DFT results

Formula & Symmetry & System & Method & Remark & Result \\
\hline
melt-quenched amorphous InGaZnO$_{4}$ (quench rate 3 K/ps) & - & O atom (bonded to 2 In, 1 Ga and 1 Zn; 2.60 Å from the defect) at interstitial H (charge +1; as a hydroxyl; nearest metals Zn at 2.3 Å, In at 2.7 Å, In at 2.7 Å, In at 2.8 Å and Zn at 3.0 Å) & HSE06 on r²SCAN geometries & such values missed their lab check; a learned potential made the glass & ¹⁷O quadrupolar coupling constant C_Q -2.97 MHz \\
gaseous ZnMeF & - & name: fluoro(methyl)zinc & binary-encounter-Bethe (BEB) theory on Hartree-Fock orbitals with an ωB97M-V threshold & not checked against measurements & Maxwellian-averaged ionization rate coefficient at an electron temperature of 2 eV 6.2e-17 m³/s; Maxwellian-averaged ionization rate coefficient at an electron temperature of 3 eV 6.6e-16 m³/s; Maxwellian-averaged ionization rate coefficient at an electron temperature of 5 eV 5.4e-15 m³/s; Maxwellian-averaged ionization rate coefficient at an electron temperature of 10 eV 3.4e-14 m³/s \\
the gas-phase dissociative ionization e⁻ + SiFBrI → SiFI + Br⁺ + 2 e⁻ & - & - & r²SCAN-D4//ωB97X-D3(BJ) & not checked against measurements & thermodynamic threshold energy at 0 K 14.29 eV \\
free-standing HfO$_{2}$ slab (parent phase: monoclinic P21/c, orientation: (110), cation layers: 8) & - & double-sided NH$_{3}$ adsorption, 1 per side per 38 Å² cell & r²SCAN+rVV10 & not checked against measurements & out-of-plane distance between metal-ion layers 1 and 2, numbered from each free surface and averaged over the two 1.267 Å; out-of-plane distance between metal-ion layers 2 and 3, numbered from each free surface and averaged over the two 2.247 Å; out-of-plane distance between metal-ion layers 3 and 4, numbered from each free surface and averaged over the two 1.430 Å; out-of-plane distance between metal-ion layers 4 and 5, numbered from each free surface and averaged over the two 2.161 Å \\
polar orthorhombic (Pca21) Hf0.5Zr0.5O2 & - & (111) film at -1% biaxial strain, one quasi-random Hf16Zr16O64 cell & PBEsol & not checked against measurements & ε$_{r}$^S (static, mean) 23.5; film k value (static, out-of-plane, fixed strain) 24.3; ⟨ε$_{∞}$⟩ 5.34; static dielectric constant along the long a axis at fixed strain 20.6; low-frequency dielectric constant along [010], clamped cell 25.8; static dielectric constant parallel to the polarization axis c at constant strain 23.9 \\
elementary step *MoI → *Mo + *I on Mo(111) & - & - & harmonic transition-state theory on r²SCAN+rVV10//rev-vdW-DF2 & the same calculation in rev-vdW-DF2 missed its lab check on barriers & log10 k$_{f}$(200 °C) in s⁻¹ 8.7; log10 k$_{f}$(300 °C) in s⁻¹ 9.3; log10 k$_{f}$(400 °C) in s⁻¹ 9.7; log10 of the reverse reaction rate per site in s⁻¹ at unit coverages and 300 °C 8.4 \\
fluorite-type cobalt disilicide & - & diffusion of Co-site Al via Co vacancies, path: the lowest for long-range travel & PBEsol & not checked against measurements & E$_{mig}$ 2.89 eV \\
dissociation of NH$_{3}$* into NH$_{2}$* and H* on Si-terminated hexagonal MoSi$_{2}$(10$\bar{1}$1) & - & - & harmonic transition-state theory on optB88-vdW//rev-vdW-DF2 & the same calculation in rev-vdW-DF2 missed its lab check on barriers & log10 k$_{f}$(200 °C) in s⁻¹ 5.3; log10 k$_{f}$(300 °C) in s⁻¹ 6.6; log10 k$_{f}$(400 °C) in s⁻¹ 7.5; log10 of the reverse reaction rate per site in s⁻¹ at unit coverages and 300 °C -0.7; log10 of the reaction probability per incident gas molecule at 300 °C -2.2 \\
nitrided SiO2 on Si0.75Ge0.25(110) strained to Si & - & Si atom (bonded to 3 Si at 2.33 to 2.37 Å and 1 Ge at 2.43 Å; 2.8 Å into the Si0.75Ge0.25 from the interface) in a stack & PBEsol ΔSCF on HSE06 geometries & atoms' shifts narrowly missed their lab check; one small model of the interface; the frozen core made Si's shifts 12% too large in test molecules & Si 2p chemical shift from the average binding energy in the bulk-like region of the Si$_{0.75}$Ge$_{0.25}$ -0.04 eV; initial-state Si 2p CLS (vs. Si$_{0.75}$Ge$_{0.25}$ interior average) -0.10 eV; final-state term of ΔE$_{B}$(Si 2p) relative to the mean line in the Si$_{0.75}$Ge$_{0.25}$ interior 0.06 eV \\
amorphous SiO2 with 1.4 free OH per nm² & - & ligand transfer O* + SF4 → O-SF3* + F*, which hands F to a top Si atom (originally bonded to 4 O), 1.45 nm² cell & rev-vdW-DF2//r²SCAN+rVV10 & not checked against measurements; one patch of a glass that a learned potential made; other bonds change too; the site is in a strained three-membered ring; the surface is metastable, as it has a lower form & reaction energy from the separated reactants to the product -1.48 eV \\
rutile TiO$_{2}$ with 1 Ti replaced by Al and 1 O by F in a supercell of 8 formula units & - & energetically preferred among sampled configurations, (110) thin film coherent with RuO$_{2}$, Cm structure, axes a ≤ b of the rutile parent cell & r²SCAN+rVV10 & not checked against measurements; the cell is polar, so this may be a frozen ferroelectric's response; undoped rutile TiO2 comes out much too soft; includes local shifts around the defects & ionic polarisation (point-charge model, formal valences) 24.4 μC/cm² \\
wurtzite ZnO with 4.17% Ca on the cation sublattice & - & zero stress, single Zn$_{46}$Ca$_{2}$O$_{48}$ SQS, monodomain state & HSE06 & not checked against measurements & elastic constant C$_{11}$ 206 GPa; elastic constant C$_{12}$ 118 GPa; elastic constant C$_{13}$ 104 GPa; elastic constant C$_{33}$ 204 GPa; elastic constant C$_{44}$ 42 GPa \\
gas-phase reaction Pt(CO)3(PH3) → Pt(CO)2(PH3) + CO & - & - & ωB97M-V//PBE0-D3(BJ) & not checked against measurements & bond dissociation energy at 298 K (as an enthalpy) 55.9 kJ/mol; Gibbs free energy change of the reaction at 298 K and 1 bar 4 kJ/mol; Gibbs free energy change of the reaction at 500 K and 1 bar -32 kJ/mol; Gibbs free energy change of the reaction at 700 K and 1 bar -67 kJ/mol \\
silver bismuthate & #148 & at the r2SCAN equilibrium geometry & r2SCAN & its Fermi surface is small, so slight doping could change this greatly & ⟨v$_{F}$⟩ 2.37 ×10⁵ m/s \\
lutetium monosilicide & #63 & off-stoichiometric, +0.2 at.% Si & PBEsol + transition-state theory with r²SCAN vibrations & the same calculation in r2SCAN missed its lab check on diffusion in compounds; a lower path may exist & diffusion activation energy Q in the b direction at 300 °C for net transport of entire formula units (not tracer diffusion) 3.44 eV; log10 D$_{b}$ of whole formula units (D$_{b}$ in cm²/s, net transport along b, not tracer) at 100 °C -48.0; log10 D$_{b}$ of whole formula units (D$_{b}$ in cm²/s, net transport along b, not tracer) at 300 °C -31.8; log10 D$_{b}$ of whole formula units (D$_{b}$ in cm²/s, net transport along b, not tracer) at 400 °C -27.3 \\
Al at the Σ7(321)[$\bar{1}$11] symmetric tilt GB in fcc Cu & - & substituted for Cu, areal solute concentration 1.05 atoms/nm² & PBEsol + Landauer transport & the same calculation in r2SCAN missed its lab check on pure metals' clean boundaries; may not be converged & solute contribution to the specific grain boundary resistance -0.007 fΩ m²; specific resistance 0.148 fΩ m²; ⟨R⟩, average electron reflection probability 14.5 %; areal Landauer conductance 0.9795 ×10¹⁵ S/m² \\
C$_{6}$H$_{6}$-covered Ru/Si-terminated RuSi(110) in the CsCl structure & - & slab cell with a surface area of 1.7 nm² & RPBE//rev-vdW-DF2 & not checked against measurements; at best metastable in rev-vdW-DF2; a forced packing, past saturation & mean adsorption energy per adsorbate at 2.9 per nm² (negative values mean binding) 1.90 eV \\
gaseous Cu(OMe)2 & - & name: dimethoxocopper & B2GP-PLYP-D3(BJ)//ωB97X-D3(BJ) & not checked against measurements; a ground state's spin is unsure & ionization energy (adiabatic) 8.16 eV \\
amorphous Si$_{3}$N$_{4}$ terminated with 4.3 F atoms and 4.3 NH groups per nm² & - & etch step (*N)2SiF2 + CHF3(g) → (*N)SiF3 + *N(CHF2) (CHF3 breaking the Si-N back bond; once the site has reacted with 1 HF), Si site with initial bond lengths Si-F 1.58, 1.58 Å and Si-N 1.72, 1.74 Å, breaking the 1.72 Å bond, 1.16 nm² cell & r²SCAN+rVV10 & this method missed its lab check on barriers; its edge-sharing tetrahedra may be unusually reactive; one patch of a glass that a learned potential made; one site of one small amorphous model; the surface is metastable, as it has a lower form & barrier height ΔE‡ above the adsorbed pre-reaction complex 3.00 eV; transition-state energy relative to the separated reactants 2.59 eV; reverse barrier 3.38 eV; overall energy barrier (largest rise from any state to a later one) 3.00 eV \\
the gas-phase dissociation SnMe(NH2)2 → SnMe(NH2) + NH2 & - & - & r²SCAN-D4//ωB97X-D3(BJ) & not checked against measurements & BDE(0 K) 1.63 eV \\
a Si dangling bond (backed by two Si and one O) near the interface of HfO2/SiO2 on Si(001) & - & 0.6 Å into the Si from interface 1, the upper (001) face of Si against SiO2 & HSE06 & one site in one model; shallow levels aren't counted & preferred charge state for a Fermi level at the Si valence-band edge 1 e; stable charge state with the Fermi level at the conduction band minimum of Si 0.00 e \\
reaction Ru(acac)(CO)* → Ru(acac)* + CO* on Ru(10-15) & - & acac: acetylacetonate & harmonic transition-state theory on RPBE//rev-vdW-DF2 & - & log10 k$_{f}$(200 °C) in s⁻¹ 10.3; log10 k$_{f}$(300 °C) in s⁻¹ 10.7; log10 k$_{f}$(400 °C) in s⁻¹ 11.0; log10 of the reverse reaction rate per site in s⁻¹ at unit coverages and 300 °C 13.1 \\
N on O's site in amorphous In-Ga-Zn oxide (In:Ga:Zn = 1:3:2) & - & at an O site originally bonded to Ga at 1.85 Å, In at 2.06 Å, In at 2.12 Å, Zn at 2.47 Å & HSE06 (relaxed in HSE06) & a learned potential made the glass; not checked against measurements, and a related check on crystals missed; one site in one model & correlation energy U including structural relaxation 0.69 eV \\
amorphous Al3O3N & - & one Ar atom, at one cell's lowest site, centred 2.48 Å from the nearest atom of the undisturbed glass, closest contact Ar to O 2.71 Å & r²SCAN on r²SCAN+rVV10 geometries & not checked against measurements; a learned potential made the glass & binding energy of the dissolved species in the host (free gas as zero, negative if bound) 1.26 eV \\
w-CoO(0001) with a bridging OH density of 5.7 × 10¹⁴ cm⁻² (Co native oxide model) & - & reaction HfCl4 → HfCl3* + Cl* at a full inhibitor layer of aniline (bound by aniline + OH* → C6H6N* + H2O; 3.6 per nm²), at a gas pressure of 10 Pa, in a 1.40 nm² simulation cell & transition-state theory on rev-vdW-DF2//r²SCAN+rVV10 & not checked against measurements; from a constrained structure, not a true saddle; its electronic state is in doubt; other bonds change too; the constraint may raise the top; this method nearly closes the oxide's gap; with estimated vibrations & log10(net TOF / s⁻¹) at 150 °C, without competing reactions 4.1; log10(net TOF / s⁻¹) at 250 °C, without competing reactions 3.9; log10(net TOF / s⁻¹) at 350 °C, without competing reactions 3.7 \\
AlN(10$\bar{1}$0) surface with each top-layer Al capped by one NH$_{2}$ and each top-layer N by one H & - & band of the rock of NH2 bonded to Al (mixed with the wag of NH2 bonded to Al; the higher in wavenumber of 2 such; one mode per cell) at the reacting site after the step N-H* + HfCl4 → N-HfCl3* + HCl, 0.9 nm² per periodic cell & r²SCAN+rVV10 & noisy force constants; the product may have lower forms & harmonic frequency 775 cm^-1; harmonic wavenumber ν̃ of the deuterated analogue (D instead of H) 582 cm^-1 \\
Sr-doped polar orthorhombic ZrO$_{2}$ (Pca2₁) with Sr on 3.12% of cation sites and charge-compensating vacancies on 1.56% of O sites & - & one Zr$_{31}$SrO$_{63}$ quasi-random supercell as a single-domain (001) film, equibiaxial strain of -2%, Voigt axes set with 1 on the long axis and 3 on the polarization vector counted from the fluorite structure & LDA & not checked against measurements & piezoelectric stress constant e31 -0.44 C/m2; piezoelectric stress constant e32 -2.04 C/m2; piezoelectric stress constant e15 0.01 C/m2; piezoelectric stress constant e24 0.82 C/m2 \\
surface reaction CH2C(O)CHCHCHC* + O* ⟶ CH2C(O)CCHCHC* + OH* on the Rh(211) slab & - & - & optB88-vdW//rev-vdW-DF2 & not checked against measurements & reaction energy with each species adsorbed separately -0.34 eV \\
free pair of neutral hydrogen and nitrogen atoms & - & lowest state found, head-on (180° c.m. scattering), c.m. energies & scalar-relativistic LDA & not checked against measurements & closest-approach distance at 1000 eV 0.0700 Å \\
amorphous oxide of In and Ga in the atomic ratio 1:1 & - & Ga atom (bonded to 4 O; 3.95 Å from the defect) at an O vacancy holding two H (charge 0; as two H on metals; the missing O was bonded to 1 In and 2 Ga; nearest metals Ga at 1.9 Å, Ga at 2.0 Å, In at 2.2 Å, In at 3.5 Å and Ga at 3.7 Å) & HSE06 on r²SCAN geometries & such values missed their lab check; a learned potential made the glass & ⁷¹Ga QCC (C_Q) 8.8 MHz \\
ZrF$_{4}$ + SiH$_{4}$ → Zr(SiH$_{3}$)F$_{3}$ + HF (silylation, gas phase) & - & - & CCSD(T)//ωB97X-D3(BJ) & not checked against measurements; the saddle lies below the separated products; its basis overbinds saddles with such heavy atoms, so the barrier is probably too low & activation enthalpy at 298 K relative to the separated reactants on the singlet surface 204.3 kJ/mol \\
the reaction Cu(acac)2* → Cu(acac)* + acac* on Al-terminated θ-CuAl2(001) precovered with 2.7 C2H5 per nm² & - & 1.83 nm² cell, acac: acetylacetonate & rev-vdW-DF2 & this method missed its lab check on clean surfaces' barriers; the saddle has no imaginary mode on a rigid slab; the surface itself rearranges & transition-state level on the energy profile, with the gas-phase reactant as zero -4.12 eV \\